* Ru(0001), with a quarter layer of O in hcp hollows (2×2), surface Ru atom (bonded to 9 Ru, and to N of the adsorbate; 1.2 Å below the adsorbate-free surface's top heavy atom) beside intact adsorbed N2O, coverage 0.99 per nm²: r²SCAN ΔSCF on r²SCAN+rVV10 geometries (remark: at best metastable, as a reacted form is lower) Ru 3d5/2 binding energy (referenced to the Fermi level, calibrated to one measured line) 279.73 eV, XPS chemical shift of Ru 3d5/2 from the substrate component -0.26 eV, Ru 3d5/2 core-level shift excluding final-state screening, relative to the same line of the substrate -0.27 eV, final-state (screening) contribution to the Ru 3d5/2 binding energy shift from the substrate line 0.01 eV